Computed values

When the face-centered cubic Ba (111) surface (thickness t = 7.1 Å) is calculated with WC, the D(E) averaged from about 0.2 eV below to about 0.2 eV above E_F is 1.996 states/eV per atom.

We ran GGA-PBEsol on C substituting for Ge (site 1 of 2) in SnGeTe2 in R3m (1 in 8) and found that its cell length a is 4.274 Å, its unit-cell parameter c is 42.83 Å, its avg. dopant–NN distance (6 neighbors) is 2.874 Å and its change in average atomic volume is -1.465 %.